Computed values

orthorhombic PbSn3TeSe3 (Amm2)
functional: SG4
remark: doubtful: the cells may differ in a second way, such as a distortion that only some of them made, so their differences needn't come from the stated change
highest phonon frequency at q = 0 for the cell used in the calculation: 138.0 cm-1
energy relative to the composition-weighted average of PbSn3Te4 and PbSn3Se4 in their Cmmm forms: 14.84 meV/atom